Calculated properties

Task: estimate the MACE-MPA-0 (machine-learned potential) result for the Nb-Al compound NbAl₁₂ (space group Im-3).
Answer: volume 16.9 A^3/atom

Task: estimate the PET-OMat-S (machine-learned potential) result for Sn5SSe2Te2 (space group Cm).
Answer: formation energy per atom -0.37 eV per atom